Formula & Case & Functional & Remark & Result \\
\hline
gaseous CHClI2 & name: chlorodiiodomethane & G0W0@ωB97X-D3(BJ)//ωB97X-D3(BJ) & not checked against measurements & ionization energy of occupied level 10, counted from the highest, degenerate levels grouped 21.8 eV; ionization energy of occupied level 11, counted from the highest, degenerate levels grouped 23.5 eV; ionization energy of occupied level 12, counted from the highest, degenerate levels grouped 27.2 eV \\
gaseous BMe2(SiMe3) & name: dimethyl(trimethylsilyl)borane & G0W0@ωB97X-D3(BJ)//ωB97X-D3(BJ) & not checked against measurements & ionization energy of occupied level 10, counted from the highest, degenerate levels grouped 21.9 eV; ionization energy of occupied level 11, counted from the highest, degenerate levels grouped 22.8 eV \\